First-principles data

r²SCAN+rVV10 gives Re(0001) grown on PdF4(100) a shortest nearest-neighbor distance across the interface of 1.88 Å and an interface dipole Δ of -4.59 eV. r²SCAN+rVV10 gives a bilayer with BiTeBr on top of Bi2Se3 an interlayer binding energy of 11.0 meV/Å^2, an interlayer distance of 3.40 Å and an interface dipole Δ of -0.0175 eV. r²SCAN+rVV10 with HSE06 band edges gives R-3 CrGeTe3(0001) on P63mc InN(0001)A, fit 2 a valence-band edge of CrGeTe3 above that of InN of 1.47 eV and a conduction-band edge of CrGeTe3 above that of InN of 1.44 eV. r²SCAN+rVV10 gives P-3m1 CaZn2As2(10-11) on Cmcm KCuO2(110) a W_sep of 0.477 J m-2, a shortest nearest-neighbor distance across the interface of 2.04 Å and an interface dipole Δ of 1.50 eV. r²SCAN+rVV10 with HSE06 band edges predicts that Fm-3m NdSe(100) on I4/mcm KN3(001) (remark: this method failed a lab check: a barrier's change between two metals on one substrate; 4f levels left out) has a Schottky barrier Φ_n of 0.890 eV and a Schottky barrier Φ_p of 4.63 eV. r²SCAN+rVV10 predicts that Cu(001) on BaO(001) (rock salt structure) (remark: this method failed a lab check: a work of adhesion's change between two substrates) has a W_sep of 0.880 J m-2, a metal–substrate work of adhesion W_a (not exceeding 2σ_metal) of 0.877 J m-2 and a θ_c of 124 deg. r²SCAN+rVV10 predicts that Fd-3m Ge(100) on I4/m Ba2CaWO6(001) has a W_sep of 1.33 J m-2, a shortest nearest-neighbor distance across the interface of 1.86 Å and an interface dipole Δ of 2.87 eV. r²SCAN+rVV10 with HSE06 band edges predicts that a Ni3S2(10-11)/CaF2(110) stack (remark: this method failed a lab check: a barrier's change between two metals on one substrate) has a Schottky barrier Φ_n of 4.16 eV and a Schottky barrier Φ_p of 5.33 eV. r²SCAN+rVV10 gives MgSe(100) grown on CuInS2(110) a W_sep of 0.648 J m-2, a shortest nearest-neighbor distance across the interface of 2.55 Å and an interface dipole Δ of -1.01 eV. r²SCAN+rVV10 with HSE06 band edges predicts that a TaN(11-20) [P-62m]/BaZrO3(100) stack (remark: this method failed a lab check: a barrier's change between two metals on one substrate) has a Schottky barrier Φ_n of 2.09 eV and a Schottky barrier Φ_p of 2.59 eV. DFT-r2SCAN gives Ca1 Ga4 Pt1 in Cmcm a modulus of elasticity in shear of 40 GPa and an E-modulus of 104 GPa. r²SCAN+rVV10 gives YIr2(110) grown on InGaSb2(100) [zincblende (110)] a shortest nearest-neighbor distance across the interface of 2.52 Å and an interface dipole Δ of -0.0938 eV. r²SCAN+rVV10 gives LiPb(11-20) grown on SrIn2P2(0001) a shortest nearest-neighbor distance across the interface of 2.91 Å and an interface dipole Δ of -0.706 eV. DFT-r2SCAN predicts that Sc6SiSe5 in C2/m has a B_0 of 83 GPa. r²SCAN+rVV10 with HSE06 band edges gives the cubic CdS(110)/BaTe(100) heterojunction a valence-band edge of CdS above that of BaTe of -0.875 eV and a conduction-band edge of CdS above that of BaTe of -0.809 eV. DFT-r2SCAN predicts that Li1 Ni4 Zn8 in I4/mmm has an energy released on reaction with solid magnesium of 0.35 eV per Mg atom and a first-stage gravimetric Mg uptake capacity of 8.5 %. DFT-HSE06 predicts that Sr3Ga2O6 in I4/mmm has a minimum vertical separation between the two lowest conduction bands near the CBM (HSE06, up to 5 eV) of 1.55 eV. r²SCAN with hybrid band edges gives amorphous Be2Ga2O5 on GaN (remark: a learned potential made the glass) a valence-band edge of GaN above that of Be2Ga2O5 of 1.36 eV. r²SCAN+rVV10 predicts that Ta2Ni(101) grown on NdSb(100) has a W_sep of 2.32 J m-2, a shortest nearest-neighbor distance across the interface of 2.54 Å and a contact potential difference Φ(Ta2Ni) − Φ(NdSb) of 0.498 eV. r²SCAN+rVV10 with HSE06 band edges predicts that Cmcm YGe(111) on Fd-3m Si(110) (remark: this method failed a lab check: a barrier's change between two metals on one substrate) has a Schottky barrier Φ_n of 0.749 eV and a Schottky barrier Φ_p of 0.366 eV. r²SCAN+rVV10 predicts that TiAlN2(001) [rock salt (100)] grown on Sc2Se3(111) (remark: this method failed a lab check: work of separation) has a W_sep of 0.838 J m-2. r²SCAN+rVV10 gives WSi2(001) grown on bcc W(100), lattice match 2 a W_sep of 6.22 J m-2, a shortest nearest-neighbor distance across the interface of 2.64 Å and a contact potential difference Φ(WSi2) − Φ(W) of 0.428 eV. r²SCAN+rVV10 with HSE06 band edges predicts that the Ge(110)/Cu3TaTe4(110) heterojunction, lattice match 2 has a valence-band edge of Ge above that of Cu3TaTe4 of 0.616 eV and a conduction-band edge of Ge above that of Cu3TaTe4 of -0.346 eV. r²SCAN+rVV10 predicts that Al(100) grown on Th3P4(100) (remark: this method failed a lab check: work of separation) has a W_sep of 1.30 J m-2. r²SCAN+rVV10 predicts that Ibam SiS2(010) on Fm-3m PbSe(100) has a W_sep of 0.228 J m-2, a shortest nearest-neighbor distance across the interface of 3.45 Å and an interface dipole Δ of -0.106 eV. DFT-r2SCAN gives TaSi2 on GaAs(001) a γ_int of 1.66 J m-2. r²SCAN+rVV10 predicts that Bi2Al4O9(010) grown on Ge(110), lattice match 2 has a W_sep of 0.587 J m-2, a shortest nearest-neighbor distance across the interface of 1.93 Å and an interface dipole Δ of -1.41 eV. r²SCAN+rVV10 gives As2S3(010) grown on CsGeI3(11-20) a W_sep of 0.180 J m-2, a shortest nearest-neighbor distance across the interface of 3.53 Å and an interface dipole Δ of 0.0926 eV. r²SCAN+rVV10 with HSE06 band edges gives a SrMg(110)/hexagonal MoS2(0001) stack (remark: this method failed a lab check: a barrier's change between two metals on one substrate) a Schottky barrier Φ_n of 0.491 eV and a Schottky barrier Φ_p of 0.955 eV. r²SCAN+rVV10 with HSE06 band edges predicts that the CdBr2(0001) [4H polytype]/hexagonal MoTe2(0001) heterojunction has a valence-band edge of CdBr2 above that of MoTe2 of -2.74 eV and a conduction-band edge of CdBr2 above that of MoTe2 of -0.0632 eV. r²SCAN+rVV10 predicts that Pm-3m SrMnO3(111) on P6322 BaAl2O4(0001) has a W_sep of 1.98 J m-2, a shortest nearest-neighbor distance across the interface of 1.83 Å and an interface dipole Δ of -0.0908 eV. DFT-r2SCAN predicts that Ir on CdSe(0001) has a γ_int of 1.67 J m-2.